Simulation summary

crystal	symmetry	case	functional	remark	result
(101) surface of α-cristobalite SiO₂ with a single-silanol density of 4.9 nm⁻²	-	surface O atom (bonded to H and Si, and to Al of the adsorbate; 0.1 Å below the adsorbate-free surface's top heavy atom) beside the adsorbed product of the step O-AlMe(OiPr)* + O3 → O-AlMe(OCMe2-OOOH)* (earlier: AlMe2(OiPr) monomer binds at O-H and loses Me as CH4), adsorbate coverage of 0.61 per nm²	r²SCAN on r²SCAN+rVV10 geometries	the product may have lower forms	Bader charge on O in the ground state -1.54 e; atoms-in-molecules (AIM) charge on O with the core vacancy present and its charge counted -0.96 e
single Au atom on free-standing graphene with a six-atom vacancy (one ring removed) whose 6 edge atoms are each terminated by one H	-	-	RPBE on r²SCAN+rVV10 geometries	not checked against measurements	activation energy for penetration of the sheet from the site where it lands 1.65 eV
InGaZnO₄ (amorphous, initially bare) after HCl adsorption to a surface coverage of 6.0 per square nanometer	-	surface unit cell of 1.16 nm²	r²SCAN+rVV10	a rebuilt layer, which a real surface needn't reach; one patch of a glass that a learned potential made	mean Bader charge (added Cl bonded to 1 Ga and 1 Zn) -0.62 e; mean Cl-Zn bond length (added Cl bonded to 1 Ga and 1 Zn) 2.272 Å; mean Cl-Ga bond length (added Cl bonded to 1 Ga and 1 Zn) 2.492 Å
beta-Si3N4	P63/m	B on Si's site, charge -1, atom: Si with 4 N at 1.72 to 1.76 Å, 2.8 Å from the defect	DFT (r2SCAN)	-	ground-state Bader charge of Si 3.08 e; Bader charge difference Δq of Si (defective minus pristine crystal) 0.00 e
thermal ALD of Ru on the Ru(0001) surface from bis(ethylcyclopentadienyl)ruthenium(II) and H₂O	-	doses: 10 Pa for 2 s then 100 Pa for 10 s, with 5 s purges	a mean-field microkinetic model on RPBE//rev-vdW-DF2 (worse than guessing on published processes)	this model missed its lab check; the model has no sink for the precursor's carbon, so any that stays limits growth; no growth of Ru; that may be false, as this functional puts deposition too far uphill	net Ru loading per cycle at T = 100 °C 0.00 atoms/nm²; net Ru loading per cycle at T = 200 °C 0.00 atoms/nm²; net Ru loading per cycle at T = 300 °C 0.00 atoms/nm²; net Ru loading per cycle at T = 400 °C 0.00 atoms/nm²
surface dissociation of adsorbed N₂ to 2 adsorbed N atoms on the silicon-terminated (101̄2) facet of NbSi₂	-	-	RPBE//rev-vdW-DF2	-	activation barrier relative to the adsorbed reactant 1.04 eV; saddle-point energy with respect to the gaseous reactant 1.00 eV
wurtzite CoO(0001) with 5.7 bridging OH per nm² (a model of cobalt's native oxide)	-	reaction [C2H3O2]* + MoO2Cl2 → Cl* + [C2H3O2]MoO2Cl* at a full inhibitor layer of acetic acid (bound by AcOH + OH* → C2H3O2* + H2O; 5.7 per nm²), 1.40 nm² cell	rev-vdW-DF2//r²SCAN+rVV10	not checked against measurements; from a constrained structure, not a true saddle; this method nearly closes the oxide's gap	transition-state energy relative to the separated reactants -0.30 eV
monoclinic hafnium dioxide	-	nitrogen interstitial (Nᵢ), charge +2, spin 1/2, about C1 symmetry, nucleus: Hf with 7 O at 2.03 to 2.43 Å, 3.28 Å from the atom with the most spin	r²SCAN on HSE06 geometries	-	site spin magnetisation (Voronoi-cell integration) 0.008 electrons
the gas-phase ligand exchange WH2Cp2 + Zn(C2H5)2 → WH(C2H5)Cp2 + ZnH(C2H5)	-	-	PBE0-D3(BJ)//ωB97X-D3(BJ)	not checked against measurements	enthalpy change of the reaction at 298 K 46.7 kJ mol⁻¹
freestanding Hf₀.₅Zr₀.₅O₂ membrane with (100) faces and 12 cation layers, derived from the polar oIII polymorph (Pca2_1)	-	polar axis along c, alternating Hf and Zr planes, clean surfaces	r²SCAN+rVV10	not checked against measurements; the k-mesh can miss a band edge	electron affinity of the P+ face measured from the bulk EC 3.19 eV; electron affinity E_vac − EC (bulk EC, surface with negative bound polarization charge) 3.65 eV
silicon (Si)	No. 227	ordered Ga-for-Si substitution (1 per 16 Si sites), Si₁₅Ga (F4̄3m), uncharged cell, pure shear stress on (111) along [112̄], other stresses zero	DFT (r2SCAN)	-	elastic strain energy per atom at a shear strain of 42% 343.4 meV per atom; elastic strain energy per atom at a shear strain of 45.5% 381.0 meV per atom
amorphous In-Ga-Zn oxide (In:Ga:Zn = 5:1:3)	-	Zn atom (bonded to 4 O; 3.93 Å from the defect) at an O vacancy (charge +2; the missing O was bonded to 2 In, 1 Ga and 1 Zn; nearest metals In at 2.3 Å, In at 2.3 Å, Zn at 2.5 Å, Ga at 2.9 Å and In at 3.3 Å)	LAK on r²SCAN geometries	such values missed their lab check; a learned potential made the glass; the structure isn't a minimum in HSE06; includes a lasting rearrangement of the glass	⁶⁷Zn NMR quadrupolar coupling parameter C_Q 25.4 MHz
5-coordinate surface site on α-AlF₃(011̄2)	-	reaction Al* + pyridine(g) → Al(py)* (py = pyridine) at a top Al atom (originally bonded to 5 F), surface unit cell of 1.92 nm²	rev-vdW-DF2//r²SCAN+rVV10	not checked against measurements	ΔE of ligand uptake -2.01 eV
AlBr* → Al* + Br* on Mo(111)	-	-	rev-vdW-DF2	-	TS Al···Br distance (bond cleavage) 3.22 Å; magnitude of the TS imaginary frequency with the slab atoms held fixed 25 cm^-1; Q_ads^TS (Bader, net) -0.02 e; change in forward activation energy on including zero-point energy 0.00 eV
amorphous Al2O3 with 7.2 OH per nm²	-	reaction O-[C3H9Si]* + MoO2Br2 → O-MoO2Br* + [C3H9Si]Br at a full inhibitor layer of (dimethylamino)trimethylsilane (bound by SiMe3(NMe2) + H* → SiC3H9* + C2H7N; 2.7 per nm²), less one molecule per cell,, 1.11 nm² cell	HSE06-D3(BJ)//r²SCAN+rVV10	not checked against measurements; one patch of a glass that a learned potential made; the slab has a lower form	transition-state energy relative to the separated reactants -0.01 eV; surface reaction barrier starting from the adsorbed state 1.60 eV; E(adsorbed products) − E(separated reactants) -1.12 eV; ΔE_rxn (separated reactants → separated products) -0.43 eV
dissociative electron attachment to gas-phase GaH(NH₂)₂ yielding Ga(NH₂)₂⁻ + H	-	-	B2GP-PLYP-D3(BJ)//ωB97X-D3(BJ)	not checked against measurements	thermochemical onset at 0 K 2.08 eV